First-principles data

crystal	symmetry	system	theory	remark	result
cubic STO	-	-3% uniaxial strain along [001], other dimensions held	PET-OMAD-S (machine-learned potential)	-	energy relative to the unstrained cell 12.19 meV/atom; uniaxial stress, positive in tension -11.66 GPa
aluminum gallium oxide AlGa3O6	R3, no. 146	-0.8% biaxial strain in the (10-10) plane	PET-OMAD-S (machine-learned potential)	-	energy relative to the unstrained cell 1.470 meV/atom; mean in-plane stress, positive in tension -3.128 GPa
Sn5Ge2Si3	R3m, no. 160	+1.5% uniaxial strain along [0001]	PET-MAD-S 1.6 (machine-learned potential)	-	energy relative to the unstrained cell 1.898 meV/atom; uniaxial stress, positive in tension 1.378 GPa
Mo4S7Se	Cm, no. 8	+0.8% biaxial strain in the (100) plane	PBE+D3(BJ)	-	energy relative to the unstrained cell 1.662 meV/atom; mean in-plane stress, positive in tension 2.120 GPa
Ge2SeTe	Cm, no. 8	+1.2% shear strain between [100] and [010]	DFT (PBEsol)	doubtful: a label or description may not fit the structure that was computed	energy relative to the unstrained cell 0.253 meV/atom; shear stress 0.289 GPa
stannous fluoride (SnF2)	P41212, no. 92	+2% biaxial strain in the (110) plane, other dimensions held	DFT (PBE)	-	energy relative to the unstrained cell 0.967 meV/atom; mean in-plane stress, positive in tension 0.358 GPa
cadmium indium tin antimonide CdIn2SnSb4	Cm, no. 8	+1.5% biaxial strain in the (001) plane	PET-OMAD-S (machine-learned potential)	-	energy relative to the unstrained cell 3.389 meV/atom; mean in-plane stress, positive in tension 1.009 GPa
La2NiZnSb4	P-4m2	-2.4% biaxial strain in the (110) plane, other dimensions held	SevenNet-0 (machine-learned potential)	-	energy relative to the unstrained cell 12.87 meV/atom; mean in-plane stress, positive in tension -3.624 GPa